DFT results

When a neutral O-site vacancy (site 1 of 2) in CaHfV2O8 (I-4m2) (36-atom cell) is calculated with PBEsol (remark: doubtful: the cell isn't fully relaxed), the cell spin magnetic moment is 0.074 μB and the maximum local spin moment is 0.131 μB. We ran PBEsol on the (010) surface of Ga2Al3As5 (Cm) (4.0 Å film) and found that its surface energy is 0.63 J/m². When a (11-20)-oriented surface of Ba3Sr (P-6m2) (8.6 Å film) is calculated with HSE06, the work function φ is 2.34 eV. We ran r2SCAN+D3(BJ) on Ca2PbI6 (P-31m) and found that its hole eff. mass (directional harmonic avg.) is 1.498 mₑ.